[RPBE//r2SCAN+rVV10] otherwise H-terminated Si(001)-(2×1) with rebonded SB steps, reaction Ge2H6(g) → GeH3* + GeH3* (dissociative adsorption) at the two atoms of the upper terrace's last dimer (bare Si and bare Si), 4.73 nm² surface cell (remark: not checked against measurements): energy of adsorption before reaction, with negative values for bound states = 0.09 eV, energy change from the separated reactants to the product, at the best site located = -1.86 eV